Simulation summary

crystal  system  theory  sum of Hf atomic spin populations [electrons]  sum of N atomic spin populations [electrons]  sum of Nb atomic spin populations [electrons]  sum of O atomic spin populations [electrons]
baddeleyite-type HfO₂  substitutional nitrogen impurity at the oxygen site neighboring a substitutional niobium impurity at the hafnium site, charge -1, spin 1/2, on the O site with 4 Hf at a mean 2.20 Å, about C1 symmetry  PBEsol on HSE06 geometries  0.11  0.02  0.65  0.22